First-principles data

| Crystal | Symmetry | Case | Method | Remark | Result |
|---|---|---|---|---|---|
| ZrCl4 adsorbed on bare Co(0001) | - | coverage 1.19 per nm², intact | vdW-DF2 | the same calculation in r2SCAN+rVV10 missed its lab check | E_slab+ads − E_slab − E_ads,free -0.91 eV |
| acid hydrolysis of the Si–Si bond in the silicon cluster model SiH2(SiH3)-SiH3 by H3O⁺ in aqueous solution | - | 3 extra explicit H2O, [etchant] = 1 M, direct route, no adduct | ωB97M-V/C-PCM//B3LYP-D4 | this method missed its lab check; probably too high, as the hydronium must stay beside the bond | overall free-energy barrier ΔG‡ (25 °C, largest climb from the reactants or any earlier minimum) 185.3 kJ mol⁻¹; base-10 logarithm of the per-bond Eyring rate in s⁻¹ at 25 °C and an etchant concentration of 1 mol L⁻¹ -19.7 |
| SiO2(101) (α-cristobalite, 4.9 single silanols/nm²) | - | band of the twist of CH2 bonded to C and Si (mixed with the rock of CH3 bonded to C; the higher in wavenumber of 2 such; one mode per cell) at the reacting site after the step O-H* + Si(nPr)Cl3 → O-Si(nPr)Cl2* + HCl, 1.6 nm² supercell | DFT-PBEsol | such values missed their lab check in r2SCAN+rVV10; the product may have lower forms | ω_harm 1178 cm-1 |
| the aqueous cleavage of the Si-Si bond of Si(OH)3-SiH2OH (a cluster model of silicon) by F⁻ | - | 3 further explicit waters, etchant at 1 mol/L, associative path | ωB97M-V/SMD//B3LYP-D4 | this method missed its lab check | relative Gibbs energy of the pre-reactive complex (25 °C, separated reactants as zero) 9.9 kJ mol⁻¹; G(TS1) − G(separated reactants) for Si–F formation at 25 °C 32.6 kJ mol⁻¹; ΔG of the first intermediate (adduct) vs. separated reactants at 25 °C 21.5 kJ mol⁻¹; ΔG‡ of TS2 (Si–Si scission, 25 °C) measured from the separated reactants 55.2 kJ mol⁻¹; Gibbs energy of the 2nd intermediate with respect to the infinitely separated reactants at 25 °C (bond ruptured, new group attached to the centre) 28.8 kJ mol⁻¹; ΔG‡ for H transfer via TS3 measured from the separated reactants at 25 °C 33.5 kJ mol⁻¹ |
| SiH2Cl2(ads) → SiH2Cl(ads) + Cl(ads) on NbSi2(10-12) (Si termination, I precoverage 5.2 nm⁻²) | - | 1.53 nm² surface supercell | harmonic transition-state theory on r2SCAN+rVV10//rev-vdW-DF2 | the same calculation in rev-vdW-DF2 missed its lab check on clean surfaces' barriers; the surface itself rearranges | log10 of the rate constant of the forward reaction in s⁻¹ at 200 °C -1.6; log10 of the rate constant of the forward reaction in s⁻¹ at 300 °C 0.7; log10 of the rate constant of the forward reaction in s⁻¹ at 400 °C 2.3; 300 °C reverse rate constant per site at unit coverages, log10(k/s⁻¹) -4.0; log10 of the reactive sticking coefficient at 300 °C, neglecting site blocking by the layer -10.8 |
| *CH3NH → *CH2NH + *H over Rh(111) | - | - | harmonic transition-state theory on rev-vdW-DF2 | this method missed its lab check on barriers | log10 of the rate constant of the forward reaction in s⁻¹ at 200 °C 7.9; log10 of the rate constant of the forward reaction in s⁻¹ at 300 °C 8.7; log10 of the rate constant of the forward reaction in s⁻¹ at 400 °C 9.3; 300 °C reverse rate constant per site at unit coverages, log10(k/s⁻¹) 6.7 |
| a-InZnO (In:Zn = 1:5) | - | Zn atom (bonded to 4 O; 2.89 Å from the defect) at interstitial H (charge +1; as a hydroxyl; nearest metals Zn at 2.3 Å, Zn at 2.4 Å, Zn at 2.4 Å, Zn at 2.5 Å and Zn at 2.9 Å) | LAK on r2SCAN geometries | such values missed their lab check; a learned potential made the glass; includes a lasting rearrangement of the glass | zinc-67 quadrupolar coupling C_Q -15.0 MHz |
| freestanding ZrO2 membrane with (100) faces and 6 cation layers, derived from the antipolar orthorhombic Pbca polymorph | - | Miller indices refer to a 10.1 × 5.3 × 5.1 Å cell, 1 O per 27 Å² cell on each surface replaced by 2 F each | r2SCAN+rVV10 | not checked against measurements | γ_surf (mean of both faces, relative to the crystal and free HF and H2O at 0 K) 0.53 J/m^2; excess energy over the bulk monoclinic (P21/c) polymorph and free HF and H2O molecules at 0 K 167.2 meV per cation; E_rel of the parent crystal (reference: bulk monoclinic P21/c) 21.0 meV per cation; reaction energy ΔEr of the pristine film with HF, releasing H2O, per O replaced by 2 F (negative if favourable) -2.661 eV; absolute difference in E_vac between the top and bottom surfaces 0.00 eV; IP − IP_bare (each from the bulk valence band edge and averaged over both faces) 1.23 eV |
| clean TiN(100) vs. amorphous Si3N4 (4.3 NH2/nm², 4.3 NH/nm²) | - | initial uptake of (2,4-dimethylpentadienyl)(ethylcyclopentadienyl)ruthenium after the inhibitor ethanol (100 Pa; a layer with a one-molecule gap in each cell wherever it stays), gas-phase precursor at a pressure of 10 Pa | transition-state theory on rev-vdW-DF2//r2SCAN+rVV10 (no better than guessing on published processes) | this method missed its lab check on sticking probabilities; first steps on ideal surfaces, not a film's selectivity; one patch of a glass that a learned potential made; the limits are for a further step that takes 1 s or no time; the slab has a lower form; this approach missed its lab check on selectivity; uptake on Si3N4 is rough; uptake on TiN(100) is rough | lower limit of log10 of the uptake rate on TiN(100) over that on Si3N4 at 150 °C -42.6; upper bound on log10(r_TiN(100)/r_Si3N4) at 150 °C -35.4 |
| entrance-channel complex of the gas-phase ZrCl4 + Al(CH3)3 → Zr(CH3)Cl3 + Al(CH3)2Cl exchange reaction | - | multiplicity = 1 | PBE0-D3(BJ)//ωB97X-D3(BJ) | not checked against measurements | enthalpy change from the free reactants at 298 K -74.1 kJ mol⁻¹ |
| gas-phase dissociation Co(MeCp)(CO)2 → Co(CO)2 + MeCp | - | - | PBE0-D3(BJ)//ωB97X-D3(BJ) | not checked against measurements | bond dissociation energy D_0 3.34 eV |
| isolated Ca⁰–Rb⁰ atom pair | - | lowest-lying state found, measured from the free-atom dissociation limit | scalar-relativistic CCSD(T) | not checked against measurements | V(r = 1.5 Å) 27.37 eV; V(r = 1.6 Å) 20.32 eV; V(r = 1.8 Å) 11.60 eV; V(r = 2 Å) 6.838 eV; V(r = 2.2 Å) 4.407 eV; V(r = 2.4 Å) 2.978 eV |
| CoCp2 adsorbed on bare NiAl(110) | - | coverage 1.08 per nm², intact | vdW-DF2 | the same calculation in r2SCAN+rVV10 missed its lab check | E_slab+ads − E_slab − E_ads,free -0.76 eV |
| reaction Mo(N(CH3)2)4* → Mo(N(CH3)2)3* + N(CH3)2* on Mo(110) precovered with 4.6 H per nm² | - | 1.75 nm² surface supercell | rev-vdW-DF2 | this method missed its lab check on clean surfaces' barriers; the top lies below the separated reactants or products | activation barrier relative to the adsorbed reactant -0.01 eV; TS energy vs. gas-phase reactant -3.82 eV; change in apparent activation energy relative to the clean surface, both measured from the gas phase 0.13 eV |
| AlMe2Cl adsorbed on diamond(100)-(2×1), with one H on each dimer atom | - | coverage 0.99 per nm², intact | r2SCAN+rVV10 | not checked against measurements | E_ads (vs. ½ [AlMe2Cl]2) 0.26 eV |
| 2H-WSe2 | P63/mmc | Li-on-W substitution (Li_W), atoms exchanged with reservoirs of the pure elements | hybrid DFT (HSE06) | a lower state may be missing; a hybrid suits this metal reservoir poorly; not checked against measurements | energy of defect formation with the Fermi level at the gap centre 3.17 eV; lowest-formation-energy charge state at midgap -1 e; defect formation energy of the 0 charge state for EF at the valence band edge 3.44 eV; defect formation energy of the -1 charge state for EF at the valence band edge 3.93 eV |
| free-standing (111) slab of nonpolar orthorhombic (Pbcn) HfO2 with 5 cation layers | - | Miller indices referred to a 4.9 × 5.7 × 5.2 Å cell, 2 H2O adsorbed per 48 Å² surface cell on each side | r2SCAN+rVV10 | not checked against measurements | energy measured from the monoclinic (P21/c) bulk and a reservoir of free H2O at 0 K 230.2 meV per cation; E_rel of the parent crystal (reference: bulk monoclinic P21/c) 120.4 meV per cation |
| (Ta, N) co-substituted perovskite CaTiO3 (1 Ta on Ti sites and 1 N on O sites per 8 formula units) | - | lowest-energy configuration found, zero stress, space group P1, pseudocubic axes with a ≤ b ≤ c | DFT (LDA) | not checked against measurements; functionals disagree on how polar it is; the cell is polar, so this may be a frozen ferroelectric's response; includes local shifts around the defects | P_ionic from formal oxidation states 2.2 μC/cm² |
| freestanding Al2O3 thin film with (001) surfaces and 6 cation layers derived from the bulk θ structure (C2/m) | - | 2 NH3 adsorbed per side per 34 Å², (2×1) surface unit cell, indices of the 11.8 × 2.9 × 5.6 Å bulk cell | r2SCAN+rVV10 | the same calculation in HSE06 missed its lab check; sensitive to the arrangement of H; the k-mesh can miss a band edge | ionization energy from the bulk VBM averaged over both surfaces 6.12 eV |
| wurtzite GaN | - | Al–vacancy complex (Al_Ga–v_Ga), charge -1, spin 1, about C1 symmetry, nucleus: Ga with 4 N at 1.92 to 1.96 Å, 1.92 Å from the atom with the most spin, the highest in isotropic coupling's size of 3 such | DD-PBE0 on HSE06 geometries | - | nuclear quadrupole coupling constant (NQCC) of gallium-69 11.4 MHz; spin density integrated over the atom's Voronoi cell -0.004 electrons |
| (2×1)-reconstructed Si0.5Ge0.5(100) with each dimer atom capped by one H | - | SiH2Cl2 adsorbed, 1.22 nm² surface unit cell | transition-state theory on ωB97M-V//r2SCAN+rVV10 | not checked against measurements; one random arrangement of the alloy | log10 of the rate coefficient for molecular desorption in s⁻¹ at 150 °C 12.4 |
| bare Ru(0001) | - | ordered monolayer of the amine C4H11N (R-NH2 → RNH2*, R = butyl), 5.29 molecules per nm², 1 per cell | BEEF-vdW on rev-vdW-DF2 geometries | not checked against measurements | monolayer formation energy per molecule from the uncoated substrate and the vapor (negative values favorable) -0.85 eV; WF of the uncoated surface 5.23 eV |
| gaseous HfO(OH)⁻ | - | anion of: hydroxooxohafnium | ωB97M-V//ωB97X-D3(BJ) | - | 2S+1 (ground state) 1 |
| bond-breaking step that turns adsorbed Ti(NH3)Br2 into adsorbed Ti(NH3)Br plus bromine adatom on N/Ti-terminated TiN(100) | - | - | rev-vdW-DF2 | - | Ti-Br separation at the saddle point for the dissociating bond 3.47 Å; magnitude of the TS imaginary frequency with the slab atoms held fixed 36 cm-1; Q_ads^TS (Bader, net) -0.07 e; ZPE correction to Ea,fwd -0.02 eV |
| the gas-phase dissociative electron attachment e⁻ + Mg(iPr)Cl → MgCl + iPr⁻ | - | - | r2SCAN-D4//ωB97X-D3(BJ) | not checked against measurements | thermochemical reaction threshold ΔE(0 K) 2.26 eV |
| the reaction HI* + O* → OH* + I* on Al-terminated Al3Ti(110) | - | - | r2SCAN+rVV10//rev-vdW-DF2 | not checked against measurements | reaction energy with each species adsorbed separately -0.85 eV |
| monoclinic HfO2, space group P21/c, doped with aluminum (6.25% of cation sites) and containing 1.56% compensating oxygen vacancies | - | on a (001) polar-phase template at +1% epitaxial strain, in its own energetically favored orientation, one Hf30Al2O63 quasirandom configuration | r2SCAN+rVV10 | - | density 9.871 g/cc; effective infrared-active mode frequency 350 cm-1 |
| free-standing (11-20) film of 3 cation layers cut from hexagonal (P-3m1) La2O3 | - | indices in the a, b, c = 3.9, 3.9, 6.1 Å setting, adsorbate-free | r2SCAN+rVV10 | not checked against measurements; the k-mesh can miss a band edge | energy from the valence band maximum to the vacuum level (average of both surfaces) 4.27 eV; χ (mean of both faces) 1.10 eV; calculated energy band gap (counting any surface states) 3.17 eV |
| aqueous conversion of [Zn(C2H7NO)(H2O)4]²⁺ (octahedral, singlet, ligand bound by 1 alcohol OH and 1 amine N, protonated at coordinated alcohol O) to [Zn(C2H7NO)(H2O)5]²⁺ (octahedral, singlet, ligand bound by 1 amine N, protonated at alcohol O) | - | balanced by liquid water; ligand, in any protonation state: ethanolamine | ωB97M-V/SMD//B3LYP-D4 with no outer waters | not checked against measurements | standard free energy change ΔG° at 25 °C 20.4 kJ mol⁻¹ |
| a-InGaZnO (In:Ga:Zn = 4:1:1) | - | O atom (bonded to 2 In and 1 Ga; 2.70 Å from the defect) at interstitial H (charge -1; as H on metal; nearest metals In at 1.8 Å, In at 2.0 Å, In at 2.4 Å, In at 3.2 Å and In at 3.6 Å) | DFT (r2SCAN) | such values missed their lab check; a learned potential made the glass; the structure isn't a minimum in HSE06; usually not the lowest form at this charge; includes a lasting rearrangement of the glass | ¹⁷O quadrupole coupling constant (C_Q) 5.79 MHz; η (EFG) 0.27 |
| the reaction Ta(CH3O)2(NH)* → Ta(CH3OH)(CH3O)N* on N-terminated ε-TaN(10-11) | - | - | harmonic transition-state theory on RPBE//rev-vdW-DF2 | - | log10 of the rate constant of the forward reaction in s⁻¹ at 200 °C -6.6; log10 of the rate constant of the forward reaction in s⁻¹ at 300 °C -3.2; log10 of the rate constant of the forward reaction in s⁻¹ at 400 °C -0.9; log10 kr (s⁻¹) for the reverse reaction at 300 °C 10.2 |
| chromium at the coincidence-lattice interface of copper (111) with the (0001) face of β-phase Si3N4 | - | most favourable interstitial site, a single solute atom per 0.50 nm², 9:1 in-plane cell ratio, misoriented by 0°, Si3N4 strained -0.3%/-0.3% | DFT (r2SCAN) | not checked against measurements; an idealized interface, with no sites tried inside the Si3N4 | energy change on moving the solute from a substitutional site in bulk Cu to the segregation site 0.25 eV |